## Sn-doped t-HfO$_2$ (P42/nmc) with 3.12% cation substitution and 1.56% of O sites vacant, the vacancies left uncompensated, stress-free, one quasi-random Hf31SnO63 cell
r2SCAN+rVV10 results
effective coordination of Sn atoms: 4.0
mean bond length at Sn sites: 2.173 Å
effective coordination of Hf atoms: 6.4
mean bond length at Hf sites: 2.130 Å
effective coordination of O atoms: 3.2
mean bond length at O sites: 2.132 Å